DFT results

formula	symmetry	case	theory	remark	result
In<sub>2</sub>GaSe<sub>4</sub>	-	ultrathin sheet, two layers, parallel, Se over Se	rev-vdW-DF2	doubtful	work function 4.37 eV
Li2SrNb2O7	I4/mmm	-	PBE0@PBE	-	calculated band gap 4.21 eV
MoWS3Se	P3m1	2 + 2 superlattice	HSE06@PBE	-	calculated band gap 1.21 eV
molybdenum ditelluride	-	ultrathin sheet, two layers, parallel, Te over a hollow	hybrid DFT (HSE06)	doubtful	ionization energy 5.13 eV
tetragonal MgLa<sub>2</sub>O<sub>4</sub>	No. 139	-	DFT (r2SCAN)	-	calculated band gap 2.87 eV
cubic Cr<sub>2</sub>RhCo	No. 225	-	PET-OMat-S (machine-learned potential)	-	formation energy 0.16 eV/atom
orthorhombic Mg<sub>2</sub>Cu<sub>2</sub>SnSb	No. 31	2 + 2 superlattice	DFT (r2SCAN)	-	volume 19.6 Å³/atom
Cu2ScAlO4	P-6m2	2 + 2 superlattice	DFT (PBEsol)	-	density 4.856 g/cm³; mean distance to the nearest neighbour 1.878 Å; lattice constant a 3.024 Å; lattice constant c 22.71 Å; mean distance from Sc to its 6 nearest neighbours 2.059 Å; mean distance from Al to its 6 nearest neighbours 1.972 Å
rhombohedral Cu<sub>2</sub>TaNbO<sub>6</sub>	No. 148	1 + 1 superlattice	DFT-LDA	-	mean electron effective mass 0.54 m_e
NbWMo6	Pmmm	1 + 1 superlattice	DFT (PBE)	-	formation energy -0.05 eV/atom
InGaS<sub>2</sub>	-	ultrathin sheet, two layers, parallel, S over Ga	PBE+D3(BJ)	doubtful	electron affinity 4.30 eV
tungsten dioxide	-	ultrathin sheet	rev-vdW-DF2	-	electron affinity 5.26 eV
orthorhombic HfZr<sub>3</sub>C<sub>4</sub>	No. 65	-	DFT (r2SCAN)	-	density of states within about 0.4 eV of the Fermi level 0.139 states/eV per atom
Si<sub>3</sub>H	-	ultrathin sheet	DFT-LDA	-	electron affinity 3.95 eV
hexagonal WMoN<sub>2</sub>	No. 194	-	MACE-MPA-0 (machine-learned potential)	-	bulk modulus 444 GPa
monoclinic Ta<sub>2</sub>Mo<sub>2</sub>CN	No. 10	-	DFT (r2SCAN)	-	mean distance from Mo to its 3 nearest neighbours 2.156 Å